{"formula": "Ag2Al2SeS3", "sg": "C2", "xc": "r²SCAN", "remark": "without LO-TO splitting", "highest zone-center phonon frequency [cm-1]": 438}